Computed values

Hf (space group P6/mmm, no. 191); r2SCAN; permittivity at 633 nm (ε1): 3.3; permittivity at 633 nm (ε2): 20
Pt3Cd2Ga (space group R-3m); r2SCAN; permittivity at 633 nm (ε1): -2.3; permittivity at 633 nm (ε2): 21
LaY5Ag4 (space group P4/mmm, no. 123); r2SCAN; permittivity at 633 nm (ε1): -6.3; permittivity at 633 nm (ε2): 11
Ca2Pt3ZnGa4 (space group P-4m2, no. 115); r2SCAN; permittivity at 633 nm (ε1): -14; permittivity at 633 nm (ε2): 13
LaIrPH (space group P4/nmm); r2SCAN; permittivity at 633 nm (ε1): 6.5; permittivity at 633 nm (ε2): 16
Pt5TlAs (space group P4/mmm, no. 123); r2SCAN; permittivity at 633 nm (ε1): -2.1; permittivity at 633 nm (ε2): 35
GdRh2B2C (space group I4/mmm, no. 139); r2SCAN; permittivity at 633 nm (ε1): 3.3; permittivity at 633 nm (ε2): 18
Ba2PdSn6 (space group P-3m1, no. 164); r2SCAN; permittivity at 633 nm (ε1): -3.5; permittivity at 633 nm (ε2): 21
Mg3RhZn (space group Pmmn, no. 59); r2SCAN; permittivity at 633 nm (ε1): -10; permittivity at 633 nm (ε2): 19
Cu2ZnGa (space group Pmmn, no. 59); r2SCAN; permittivity at 633 nm (ε1): 3.6; permittivity at 633 nm (ε2): 14
Sc2MgRh4Al (space group P4/mmm, no. 123); r2SCAN; permittivity at 633 nm (ε1): -7.6; permittivity at 633 nm (ε2): 14
CoPd4Pt5 (space group P4/mmm); r2SCAN; permittivity at 633 nm (ε1): -21; permittivity at 633 nm (ε2): 21